r²SCAN run on RuB in P63/mmc, (10-10) surface, 12.3 Å film finished: theoretical bandgap energy = 0.0 eV
SCAN+rVV10 run on thallium indium bromide (Tl4InBr5) in I4/m, (110) slab, film 14.6 angstroms in thickness finished: theoretical bandgap energy = 2.4 eV
r²SCAN run on titanium cobalt nickel germanide (Ti2CoNiGe2) in Pmc21 finished: theoretical bandgap energy = 0.0 eV
HSE run on GaAlNAs in Pmn21, (100) surface, 13.9 Å film finished: theoretical bandgap energy = 1.3 eV